Computed values

DFT-HSE06 predicts that RbLiBeBr4 (space group #11) has a calculated band-gap energy of 5.35 eV.
r2SCAN+rVV10 gives AlSnS2 (space group #15) a calculated band-gap energy of 0.19 eV.
DFT-HSE06 predicts that NaMg3(HAsO4)2(AsO4) (space group #15) has a calculated band-gap energy of 5.69 eV.
DFT-HSE06 predicts that ordered W0.25Mo0.75Te0.5SeS0.5 (space group #156) has a calculated band-gap energy of 0.00 eV.